{"compound": "Mn₂AsBr", "space_group": "P3m1", "system": "at 4 GPa", "method": "rVV10", "V/N [Å³ per atom]": 20.4}
{"compound": "NaLiMn₂Se₄", "space_group": "Pm", "method": "HSE06", "calculated E_g [eV]": 0.00}